Calculated properties

CaLa5Au6 (space group C2/m), neutral Au vacancy (next to 6 Au, 2 Ca and 6 La), 24-atom cell | PBEsol | DOS within ~0.4 eV of EF 0.918 states/eV per atom
La2Cu2Al5Ga (space group Amm2) | MACE-MPA-0 (machine-learned potential) | average volume per atom 20 Å3/atom
MgY6Ru5 (space group C2/m), Ag_Ru (site 3 of 3), 1 in 10 | optPBE-vdW (remark: doubtful: it includes the strain energy of another functional's geometry) | substitution energy E_sub -0.3 eV
Au2Cu4Sn3Bi3 (space group P3m1), neutral Cu vacancy (site 1 of 4), 36-atom cell, from the pure elements | PBEsol | energy of formation 0.2 eV
Mg3Hf2TaN6 (space group C2/m), (100) surface, 6.6 Å film | r2SCAN | mean distance to the closest neighbouring atom 2.130 angstrom | film thickness measured between the outermost atomic centers 4.499 angstrom | shortest nearest-neighbor distance 2.082 angstrom
Ga3AlAs3Sb (space group R3m), Se substituting for As (site 2 of 3), 1 in 12 | r2SCAN (remark: doubtful) | substitution energy E_sub 0.4 eV
Bi4Sb2S2Te7, nanosheet | HSE06 | theoretical widest gap in the density of states around EF 1.185 eV | theoretical energy gap between occupied and unoccupied states 1.185 eV
rhombohedral Mn5Al8, Mg_Mn (next to 6 Al and 6 Mn), 1 in 10 | r2SCAN | substitution energy E_sub 0.8 eV
Ag3Al (100) (space group C2/m), 8.0 Å film | PET-OMAD-S (machine-learned potential) | γ_surf 1.2 J/m^2
Nb2Ni2GeSi (space group Pmc21), (110) surface, 9.8 Å film | PBEsol | work function φ 3.7 eV
Ta2W3 (space group R-3m), (0001) surface, 13.9 Å film | HSE06 | DOS within ~0.2 eV of EF 0.625 states/eV per atom
Nb5Te4 (space group I4/m), As_Nb (7-fold site), 1 in 15 | HSE06 (remark: doubtful: the cells may differ in a second way, such as a distortion that only some of them made, so their differences needn't come from the stated change) | DOS within ~0.4 eV of EF 0.350 states/eV per atom
HfPtS3Se (space group Pm) | PET-OMAD-S+D3(BJ) (machine-learned potential) (remark: doubtful: it relaxed to a cell whose proportions differ from the given one's by over 8%) | formation energy from the elements -1.0 eV per atom
Co3In2O8 (space group C2/m) | r2SCAN | DOS within ~0.4 eV of EF 0.433 states/eV per atom | near-EF spin polarization -51.85 % | G_Hill 75.99 GPa | modulus of elasticity (Hill average) 202.7 GPa | largest single-site spin moment (m_max) 0.328 μB | isotropic Poisson ratio (VRH) 0.334
RuIrO4 (space group Cmmm), N substituting for O (next to 2 Ir and 1 Ru), 1 in 16 | r²SCAN+D3(BJ)-ATM | substitution energy E_sub 2.2 eV
LiAlS2 (space group I-42d) | HSEsol | theoretical Eg 4.4 eV